{"formula": "reaction Ir(MeCp)* + O* → Ir* + cyclo[C(CH3)(O)CHCHCHCH]* on Ir(211)", "xc": "r2SCAN+rVV10//rev-vdW-DF2", "remark": "the same calculation in rev-vdW-DF2 missed its lab check; the saddle is only one stage's, and another may be higher; the barrier may be too low, as DFT didn't follow the whole path; DFT didn't follow the whole path", "E_act vs. separately adsorbed reactants [eV]": 3.57}
{"formula": "(112) slab of tetragonal MoSi₂ with one N atom substituted at the Mo site 1.1 Å below its Si-terminated surface", "case": "N does not stay on-site when relaxed", "xc": "rev-vdW-DF2", "remark": "this method missed its lab check on pure metals", "substitutional incorporation energy (N source: gaseous NH₃ minus 3/2 H₂, Mo sink: crystalline Mo) [eV]": 2.83, "impurity segregation energy, E(this site) − E(same site type 5.0 Å deep) [eV]": -1.95}
{"formula": "clean Si(111)-2×2 with adatoms", "case": "reaction SiHCl3(g) → SiCl3* + H* (dissociative adsorption; SiCl3 goes to the Si rest atom and H to the Si adatom) at an adatom and the nearest rest atom (bare Si and bare Si), simulation cell of area 1.54 nm²", "xc": "RPBE//r2SCAN+rVV10", "remark": "not checked against measurements", "adsorption energy E_ads of the reactant (negative = exothermic) [eV]": 0.20, "reaction energy relative to the separated reactants [eV]": -1.19}
{"formula": "aqueous Si–Si hydrolysis of the silicon model cluster Si(SiH₃)(OH)F–SiH₃", "case": "in pure water, 3 extra waters treated explicitly, associative pathway other than the most favorable one found", "xc": "LC-ωPBE-D3(BJ)/SMD//B3LYP-D4", "remark": "this method missed its lab check", "activation free energy at 25 °C (largest rise from the reactants or any earlier minimum) [kJ/mol]": 99.3}
{"formula": "gas-phase reaction Al(iPr-amd)(C2H5)2 → Al(C2H5)2 + iPr-amd", "case": "iPr-amd: N,N'-diisopropylacetamidinate", "xc": "r2SCAN-D4//PBE0-D3(BJ)", "remark": "not checked against measurements", "molar enthalpy of reaction at 298 K [kJ/mol]": 487.2}
{"formula": "bare (0001)-oriented ruthenium surface", "case": "C atom (in C6H7; bonded to 3 H and C) of reacted Pt(MeCp)Me3 (split into C2H6Pt (on Ru), C6H7 (on Ru) and CH3 (on Ru)), at a coverage of 0.99/nm²", "xc": "RPBE ΔSCF on r2SCAN+rVV10 geometries", "remark": "not checked against measurements; other products may be lower", "core-level C 1s binding-energy shift (relative to C bonded to 3 H and C in gaseous Pt(MeCp)Me3, after adding the adsorbate-free surface's work function) [eV]": -1.44}
{"formula": "w-Al₀.₆₇Sc₀.₃₃N with 18.8% Si and 6.25% compensating vacancies on the cation sublattice", "case": "fully relaxed, single Al₂₀Sc₁₆Si₉N₄₈ SQS", "xc": "DFT-HSE06", "remark": "not checked against measurements", "unit-cell dimension a [angstrom]": 3.264, "c-axis length [angstrom]": 4.878}
{"formula": "gaseous PbMe2⁺", "case": "doublet, cation of: dimethyllead", "xc": "ωB97X-D3(BJ)", "zero-point energy EZP [eV]": 1.913}